Formula  Symmetry  Theory  Remark  Mixing enthalpy with respect to Cmmm Ca<sub>2</sub>SiSe<sub>4</sub> and Cmmm Ca<sub>2</sub>SiTe<sub>4</sub> [meV per atom]
Ca2SiTeSe3  Amm2  DFT (PBEsol)  doubtful: the cell and its end members may not have kept one structure  -15.37